formula, symmetry, method, result
TeS, P1, r2SCAN+rVV10, mean Bader basin volume (Te) 32.1 Å³; mean Bader basin volume (S) 25.1 Å³
C17H16AgClN2, P-1, r2SCAN+rVV10, mean Bader basin volume (Ag) 25.6 Å³; mean Bader basin volume (C) 10.9 Å³; mean Bader basin volume (N) 11.1 Å³; mean Bader basin volume (H) 6.3 Å³; mean Bader basin volume (Cl) 30.6 Å³
Y2Ni3PdGa4, No. 115, DFT-r2SCAN, mean Bader basin volume (Y) 15.4 Å³; mean Bader basin volume (Ni) 16.3 Å³; mean Bader basin volume (Pd) 20.4 Å³; mean Bader basin volume (Ga) 16.2 Å³
KNi2Te3, No. 164, r2SCAN+rVV10, mean Bader basin volume (K) 22.2 Å³; mean Bader basin volume (Ni) 15.1 Å³; mean Bader basin volume (Te) 36.8 Å³
Mn5V4O12, No. 15, r2SCAN+U, mean Bader basin volume (Mn) 10.4 Å³; mean Bader basin volume (V) 7.9 Å³; mean Bader basin volume (O) 12.5 Å³
SrLa3In4, P4/mmm, DFT-r2SCAN, mean Bader basin volume (Sr) 20.7 Å³; mean Bader basin volume (La) 26.9 Å³; mean Bader basin volume (In) 37.6 Å³
YInTe2, No. 59, r2SCAN+rVV10, mean Bader basin volume (Y) 17.0 Å³; mean Bader basin volume (In) 28.6 Å³; mean Bader basin volume (Te) 43.1 Å³
Ta4FeRh, No. 124, DFT-r2SCAN, mean Bader basin volume (Ta) 16.3 Å³; mean Bader basin volume (Fe) 14.7 Å³; mean Bader basin volume (Rh) 17.9 Å³
Ni2Pd5Al, No. 55, DFT-r2SCAN, mean Bader basin volume (Ni) 11.1 Å³; mean Bader basin volume (Pd) 16.5 Å³; mean Bader basin volume (Al) 5.6 Å³
Mg4In5Al, P4/m, DFT-r2SCAN, mean Bader basin volume (Mg) 7.9 Å³; mean Bader basin volume (In) 32.6 Å³; mean Bader basin volume (Al) 30.6 Å³
Zr3Ir2Cu, No. 65, DFT-r2SCAN, mean Bader basin volume (Zr) 13.4 Å³; mean Bader basin volume (Ir) 24.3 Å³; mean Bader basin volume (Cu) 17.2 Å³
Zr4Cu2C, No. 227, DFT-r2SCAN, mean Bader basin volume (Zr) 16.2 Å³; mean Bader basin volume (Cu) 19.9 Å³; mean Bader basin volume (C) 14.4 Å³